Calculated properties

| formula | system | method | remark | result |
|---|---|---|---|---|
| wurtzite-structure AlN with 33.3% of its cation sites occupied by Sc | (0001) film at -2% biaxial strain, one quasi-random Al32Sc16N48 cell | r2SCAN meta-GGA | the same calculation in r2SCAN+rVV10 missed its lab check | square of the thickness-mode electromechanical coupling factor k_t 9.7 % |
| gaseous InMe2(NHtBu)⁻ | doublet, anion of: (tert-butylamido)dimethylindium | ωB97X-D3(BJ) | - | net Hirshfeld charge on the In atom 0.16 e; q_Hirshfeld per Me ligand -0.35 e; Hirshfeld charge on the tert-butylamido ligand -0.46 e; Hirshfeld spin population on the In atom 0.68; Hirshfeld spin population on each methyl ligand 0.09; Hirshfeld spin population on the tert-butylamido ligand 0.13 |
| non-crystalline InGaZnO4 formed by cooling at 270 kelvin per picosecond | Zn atom (neighbours O at 1.90, 2.01 and 2.04 Å; H at 1.63 Å; nearest metal Zn at 2.68 Å; 1.63 Å from the defect) at an O vacancy holding one H (charge 0; as H on metal; the missing O was bonded to 1 In, 1 Ga and 2 Zn; nearest metals Zn at 1.7 Å, In at 2.1 Å, Ga at 2.3 Å, Zn at 2.4 Å and In at 3.4 Å) | r2SCAN meta-GGA | a learned potential made the glass; it may ionize in a larger cell; this form is never the stable one in HSE06 | s-channel spin population in the atom's projector augmented-wave sphere 0.021 electrons; atomic p spin population (PAW sphere) 0.019 electrons; atomic d spin population ρ_d within the PAW radius 0.010 electrons |
| Ru(0001)-(2×2) with 0.25 ML of O in hcp sites | Cl atom (bonded to Si) of intact adsorbed SiCl2, coverage 0.99 per nm² | PBEsol ΔSCF on r²SCAN+rVV10 geometries | its lab check passed, but had no case like this; a bond of the surface opens | Cl 2p3/2 binding energy (referenced to the Fermi level, calibrated to one measured line) 198.95 eV |
| aminated monoclinic HfO2(001), with 3.8 bridging NH2 and 3.8 bridging OH per nm² | band of the rock of NH2 bonded to two Hf (4 modes per cell), 1.1 nm² cell | r²SCAN+rVV10 | not checked against measurements | infrared band strength per cell for out-of-plane polarisation 0.9 km/mol |
| indium gallium oxide (amorphous, 3 In per 1 Ga) | In atom (bonded to 6 O; 2.52 Å from the defect) at interstitial H (charge +1; as a hydroxyl; nearest metals Ga at 2.4 Å, In at 2.5 Å, Ga at 2.5 Å, In at 2.5 Å and In at 2.6 Å) | HSE06 on r²SCAN geometries | such values missed their lab check, which had only other elements; a learned potential made the glass; the structure isn't a minimum in HSE06 | ¹¹⁵In quadrupolar coupling constant C_Q -206 MHz |
| elementary step cyclo[CCHCHCHCH]* + O* -> cyclo[CCCHCHCH]* + OH* on the Mo(110) surface | - | r²SCAN+rVV10//rev-vdW-DF2 | not checked against measurements | reaction energy with each species adsorbed separately 0.56 eV |
| tetragonal polymorph of ZrO2 (P42/nmc) with titanium replacing 6.25% of the host cations | clamped to the polar phase's (111) plane at -2% biaxial strain, in its own lowest orientation, one quasi-random Zr30Ti2O64 cell | HSE06 on r²SCAN+rVV10 geometries | the same calculation in r2SCAN+rVV10 missed its lab check | energy relative to the polar o-phase (Pca2_1) film -7.6 meV per formula unit |